At the HSE level, NbTaHf$_2$O$_8$ (space group Cmm2) shows a DOS near E$_F$ (about ±0.4 eV) of 0.419 states/eV per atom.

According to GGA-PBEsol, Nb (space group Fd-3m) has a DOS near E$_F$ (about ±0.4 eV) of 1.025 states/eV per atom.

At the GGA-PBEsol level, a neutral Ca-on-Ga antisite (8-fold site) in CaIrGa3 (space group I4mm) (25-atom cell) shows a DOS near E$_F$ (about ±0.4 eV) of 0.469 states/eV per atom.

At the HSE level, Cu substituting for Pd in RuPt6Pd (space group P4/mmm) (1 in 4) shows a DOS near E$_F$ (about ±0.4 eV) of 0.947 states/eV per atom.

According to HSEsol, Sc6Ag5Cu (space group Immm) has a DOS near E$_F$ (about ±0.4 eV) of 0.572 states/eV per atom.

At the GGA-PBEsol level, Al substituting for Sn (site 2 of 3) in La2IrSn8 (space group Cmmm) (1 in 24) shows a DOS near E$_F$ (about ±0.4 eV) of 0.407 states/eV per atom.

At the BEEF-vdW level, Ti$_{\mathrm{Hf}}$ in ZrHfCTe (space group P$\bar{3}$m1) (1/8 substitution) shows a DOS near E$_F$ (about ±0.4 eV) of 0.284 states/eV per atom.

According to vdW-DF-cx, Pt$_{\mathrm{Ir}}$ in IrLa$_3$O$_7$ (space group Cmcm) (1/4 substitution) has a DOS near E$_F$ (about ±0.4 eV) of 0.347 states/eV per atom, a degree of spin polarisation around E$_F$ of -25.73 %, a net magnetic moment of the simulation cell (spin only) of 6.455 μ_B and a largest single-site spin moment (m$_{max}$) of 1.071 μ_B.

According to r²SCAN, a neutral Mo-on-Se antisite (site 2 of 4) in TaW2MoSe8 (space group P-6m2) (36-atom cell) has a DOS near E$_F$ (about ±0.4 eV) of 0.376 states/eV per atom.

According to LDA, V$_{\mathrm{Si}}^{0}$ (next to 3 Si and 1 Sn) in Sn$_4$GeSi$_3$ (space group R3m) (supercell of 32 atoms) (remark: doubtful: the average over energy may be far from the value at the Fermi level itself, and can even change the other way) has a DOS near E$_F$ (about ±0.4 eV) of 0.242 states/eV per atom.

At the HSE level, Br$_{\mathrm{B}}$ (site 2 of 3) in YB$_4$ (yttrium tetraboride) (space group P4/mbm) (with 6.25% bromine) shows a DOS near E$_F$ (about ±0.4 eV) of 0.172 states/eV per atom.

According to GGA-PBEsol, Mn$_{\mathrm{Ta}}$ (site 1 of 2) in TaTiC$_2$ (space group R$\bar{3}$m) (with 8.33% manganese) has a DOS near E$_F$ (about ±0.4 eV) of 0.296 states/eV per atom, a degree of spin polarisation around E$_F$ of 0.01 %, a net magnetic moment of the simulation cell (spin only) of 2.091 μ_B and a largest single-site spin moment (m$_{max}$) of 2.074 μ_B.

According to r²SCAN, a neutral Ag-on-Pd antisite in Pd4Ag3Te (space group I4/mmm) (32-atom cell) has a DOS near E$_F$ (about ±0.4 eV) of 0.412 states/eV per atom.

At the LDA level, a neutral Ca vacancy in Ca1 Mn1 Ni1 P2 (space group I$\bar{4}$m2) (25-atom cell) shows a DOS near E$_F$ (about ±0.4 eV) of 0.628 states/eV per atom.

According to LDA, Pb$_{\mathrm{Al}}$ in Al$_2$Co$_2$Ti (space group I4/mmm) (1/10 substitution) has a DOS near E$_F$ (about ±0.4 eV) of 0.997 states/eV per atom, a degree of spin polarisation around E$_F$ of -29.13 %, a net magnetic moment of the simulation cell (spin only) of 11.99 μ_B and a largest single-site spin moment (m$_{max}$) of 1.195 μ_B.

According to MS-PBEl, alpha-Pd$_3$Nb has a DOS near E$_F$ (about ±0.4 eV) of 0.475 states/eV per atom.

According to r²SCAN+rVV10, Pd$_{\mathrm{Ti}}^{0}$ in Pd$_3$TiSr$_2$As$_4$ (space group P$\bar{4}$m2) (supercell of 40 atoms) has a DOS near E$_F$ (about ±0.4 eV) of 0.378 states/eV per atom.

At the optB88-vdW level, NbZr$_5$CN$_5$ (space group P4/mmm) shows a DOS near E$_F$ (about ±0.4 eV) of 0.293 states/eV per atom.

Experiment gives Ni (Fm-3m) an ordered moment of 0.6 μB (fcc, for Ni, 0 K, neutron diffraction). At the BEEF-vdW level, fcc nickel shows a DOS near E$_F$ (about ±0.4 eV) of 1.517 states/eV per atom, a degree of spin polarisation around E$_F$ of -72.30 % and a largest single-site spin moment (m$_{max}$) of 0.657 μ_B.

According to r²SCAN, Sn$_3$La$_5$O (space group P6$_3$/mcm) has a DOS near E$_F$ (about ±0.4 eV) of 0.554 states/eV per atom.

At the HSEsol level, AlW$_2$Ti$_2$C$_3$ (space group P$\bar{6}$m2) shows a DOS near E$_F$ (about ±0.4 eV) of 0.404 states/eV per atom.

According to HSE, La$_{\mathrm{Ca}}$ in Ni$_3$NbCa$_2$As$_4$ (space group C222) (1/6 substitution) has a DOS near E$_F$ (about ±0.4 eV) of 0.362 states/eV per atom.

At the TM level, Nb$_2$Ta$_3$C$_2$N$_3$ (space group P3m1) shows a DOS near E$_F$ (about ±0.4 eV) of 0.456 states/eV per atom.

At the r²SCAN level, Ti3MnRh4 (space group P4/mmm) (remark: not the ground state) shows a DOS near E$_F$ (about ±0.4 eV) of 0.774 states/eV per atom, a degree of spin polarisation around E$_F$ of -5.78 % and a largest single-site spin moment (m$_{max}$) of 3.974 μ_B.